Simulation summary

* Nb2BaK2O7 in #139: r²SCAN shifted to the HSE06 gap n(E ⊥ c) at 589 nm 2.10, RI at 589 nm (along c) 2.14
* NpTl3K2O6 in #12: r²SCAN shifted to the HSE06 gap refractive index at 589 nm in a direction 5° from the a axis 2.25, refractive index along the b axis at 589 nm 2.29, n(589 nm) nearly ⊥ ab 2.32
* PbNa4Si2Te6 in #5: r²SCAN shifted to the HSE06 gap with spin–orbit coupling refractive index at 589 nm normal to the ab plane 3.07, refractive index along the b axis at 589 nm 3.47, n_a(589 nm) 3.47
* C3H16N6O2S3 in #15: r²SCAN+rVV10 shifted to the HSE06 gap refractive index at 589 nm in a direction 33° from the a axis 1.78, refractive index along the b axis at 589 nm 1.81, principal refractive index at 589 nm (axis inclined 31° to c) 1.84